DFT results

Compound  Space group  Case  Theory  DOS spin polarization near EF [%]  Highest spin moment of any atom [Bohr magnetons]
copper cobalt tin silicide (Cu4Co8Sn3Si)  No. 166  at p = 2 GPa  DFT (PBEsol)  -3.43  0.199